First-principles data

With r²SCAN+rVV10, we obtain for a small electron polaron in C2H5NaO6P2Zn (P21/c, monoclinic) a self-trapping energy of 0.53 eV, an Ec − Et of 2.50 eV and an energy cost of the lattice distortion of 1.97 eV.
Calculations on ZrCu12 (I4/mmm) with DFT-r2SCAN yield a V/N of 12.5 Å3/atom.
With r²SCAN with HSE06 band edges, we obtain for the Mg_Y defect in CaY2S4 (Pnma, orthorhombic) (4c site (0.39, 0.25, 0.92), most favorable growth conditions for this defect) (remark: further charges may be stable) a formation energy for EF in the middle of the band gap of 0.55 eV.
With r²SCAN+rVV10, we obtain for La3ZnO(011) surface (Imma, orthorhombic) (half a plane of O termination above La) a vacuum work function of 3.11 eV.
With r²SCAN+rVV10, we obtain for Y6PdTe2 (Pnma, orthorhombic) a shortest Y–Pd distance of 2.92 Å and a shortest Y–Te distance of 3.07 Å.
With DD-RSH-CAM, we obtain for interstitial H in Ca3SiO (Pnma) an E(+/0) - E_VBM of 0.54 eV and a donor ionization energy (+/0) of 0.00 eV.
Calculations on a substitutionally disordered alloy of GdAl0.375V0.625O3 (Pnma, orthorhombic) with DFT-HSE06 yield a computed band gap Eg of 2.49 eV.
With DFT-r2SCAN, we obtain for the (11-20) surface of Sm3MnAlS7 (P63) (ending in Sm over SmS2) an E_surf of 0.82 J m-2.
Calculations on CaInAlS4(110) surface (Cmcm, orthorhombic) (InAl termination above S, from the bulk band edges) with DFT-r2SCAN yield an electron affinity of 4.52 eV.
With DFT-r2SCAN, we obtain for Cu3Sn(PO4)4(100) surface (Pm, monoclinic) (3 O termination above Cu) a vacuum work function of 7.85 eV.
Calculations on the Te_Sb defect in Nb2Ir2GaSb (I-42d, tetragonal) (at the defect's most favorable μ limit) with r²SCAN with HSE06 band edges (remark: further charges may be stable) yield a formation energy at the VBM for charge state +1 of -0.38 eV and a formation energy at the VBM for charge state 0 of 0.59 eV.
With r²SCAN+rVV10, we obtain for La4Ir2Te (R-3m, rhombohedral) a formation energy per atom of -1.01 eV per atom.
Calculations on the Cu_Ga–O_As complex in ZB gallium arsenide with DFT-HSE06 yield a net spin moment at charge 0 of 1 μ_B and a net spin moment at charge -1 of 0 μ_B.
With PBE0, we obtain for Ta on Hf's site next to interstitial H in HfZrO4 (Pc) (an ordered alloy) (remark: some electrons of Ta_Hf–H_i(-3) may be the host's own; some electrons of Ta_Hf–H_i(-5) may be the host's own; Ta_Hf–H_i(-5) may not be converged) an E(3-/5-) - E_VBM of 5.82 eV.
Calculations on Li on Mg's site in Mg2SiO4 (Fd-3m) (in the growth that favours it most) with r²SCAN with HSE06 band edges (remark: further charges may be stable) yield a formation energy for EF in the middle of the band gap of -0.09 eV.
With r²SCAN with HSE06 band edges, we obtain for AlN (P42/mnm) (remark: only lower bounds) a p-type pinning level above the valence band edge of 0.35 eV and an n-type doping limit below the CBM of -0.65 eV.
Calculations on the Zr_Hf–v_Hf complex in ferroelectric orthorhombic hafnium oxide with DFT-HSE06 (remark: Zr_Hf–v_Hf can rearrange into a lower defect) yield a net spin moment at charge -2 of 0 μ_B.
Calculations on the v_K defect in K4GeSe4 (P-43n, cubic) (on the 8e position, fractional coordinates 0.15, 0.15, 0.15) with r²SCAN+rVV10 with HSE06 band edges (remark: further charges may be stable) yield an emission FWHM at room temperature for electron capture in charge state 0 of 0.47 eV.
Calculations on interstitial O in Mg3ZnO4 (Cm) (in the growth that favours it most) with r²SCAN with HSE06 band edges yield a formation energy at the VBM for charge state +1 of 1.71 eV, a formation energy at the VBM for charge state 0 of 2.60 eV, a formation energy at the VBM for charge state -1 of 5.54 eV and a formation energy at the VBM for charge state -2 of 8.68 eV.
Calculations on the S_Ga defect in Bi3GaS6 (Cmc21, orthorhombic) (at the defect's most favorable μ limit) with r²SCAN+rVV10 with HSE06 band edges yield a formation energy for EF in the middle of the band gap of 1.18 eV.
Calculations on Ba2Rh2In3(001) surface (C2/m, monoclinic) (half a plane of In termination above Rh) with DFT-r2SCAN yield a vertical relaxation of surface indium (negative towards the centre of the slab) of -0.23 Å.
Calculations on the S_O defect in thallium formate (Pnna, orthorhombic) with r²SCAN with HSE06 band edges (remark: further charges may be stable) yield a zero-phonon line energy E_ZPL for capture of an electron by the defect with charge +1 of 3.49 eV, a dFC (electron capture, initial charge state +1) of 1.23 eV, an average phonon energy for electron capture in charge state +1 of 48 meV, a classical ΔEb for nonradiative electron capture at charge +1 of 1.04 eV, a PL peak position for radiative electron capture by the +1 charge state of 2.26 eV and an emission FWHM at room temperature for electron capture in charge state +1 of 0.67 eV.
With r²SCAN with HSE06 band edges, we obtain for interstitial Li in PdF4 (Fdd2) (remark: further charges may be stable) a number of unpaired electrons (q = +1) of 0.00 and a number of unpaired electrons (q = 0) of 1.
Calculations on B vacancy in CsNbB2O6 (Pmn21) (in the growth that favours it most) with r²SCAN with HSE06 band edges yield a formation energy at the VBM for charge state +3 of -0.19 eV, a formation energy at the VBM for charge state +2 of 0.74 eV, a formation energy at the VBM for charge state +1 of 1.92 eV, a formation energy at the VBM for charge state 0 of 4.20 eV, a formation energy at the VBM for charge state -1 of 5.96 eV and a formation energy at the VBM for charge state -2 of 9.46 eV.